DFT results

## 4H-SiC (P63mc), Cd on C's site, 4H polytype, hexagonal (h) C site, neutral, 2 unpaired electrons
PBEsol results
remark: its small supercell probably lowers the symmetry; from a small supercell, whose images affect the defect strongly
nearest-neighbor Cd–Si distance: 2.27 angstrom
Cd–Si stretching force constant for the nearest Si atom: 13.8 eV/Å²
Cd–Si distance (2nd to 4th nearest Si atoms): 2.30 angstrom
radial force constant kr between Cd and each of the 2nd to 4th closest neighbouring Si atoms: 11.5 eV/Å²